Task: estimate the G0W0@r²SCAN, before the exciton result for wolframite InTaO4 [P2/c].
Answer: calculated Eg (G0W0, no excitonic correction) 5.71 eV

Q: What does G0W0@r²SCAN, before the exciton give for N3PSi [Cc, No. 9]?
A: The calculated Eg (G0W0, no excitonic correction) is 6.71 eV.